Simulation summary

| Compound | Case | Functional | Remark | Result |
|---|---|---|---|---|
| polar orthorhombic Hf0.5Zr0.5O2 (space group Pca2₁) | stress-free, one quasi-random Hf16Zr16O64 cell, uniform polarization reversal with the polar and spacer layers swapping roles | DFT-LDA | not checked against measurements | spontaneous polarisation along c, taken as half the switched charge 56.6 μC/cm2 |
| amorphous In-Ga-Zn oxide (In:Ga:Zn = 2:1:1) | Ga atom (bonded to 4 O; 2.43 Å from the defect) at interstitial H (charge -1; as a hydroxyl; nearest metals Ga at 2.4 Å, In at 2.5 Å, In at 2.6 Å, Zn at 2.7 Å and In at 3.0 Å) | r²SCAN | such values missed their lab check; a learned potential made the glass; it may ionize in a larger cell; metals trap two of the electrons, and in HSE06 such forms are almost never as stable as charge +1 | ⁷¹Ga NMR quadrupolar coupling parameter C_Q 13.4 MHz; electric field gradient asymmetry parameter 0.85 |
| amorphous InGaZnO4 | Zn atom (bonded to 4 O; 3.42 Å from the defect) at interstitial H (charge +1; as a hydroxyl; nearest metals Zn at 2.3 Å, Ga at 2.5 Å, Zn at 2.6 Å, Ga at 2.7 Å and Zn at 3.4 Å) | r²SCAN | such values missed their lab check; a learned potential made the glass | ⁶⁷Zn quadrupole coupling constant (C_Q) 32.4 MHz; electric field gradient asymmetry parameter 0.23 |
| CH3CCH adsorbate on the silicon-terminated (111) face of TiSi2 in the C54 structure | - | r2SCAN+rVV10//rev-vdW-DF2 | the same calculation in rev-vdW-DF2 missed its lab check | chemisorption or physisorption energy (negative if bound) -2.47 eV; formation energy with CH4(g) and H2(g) as reference states 2.84 eV |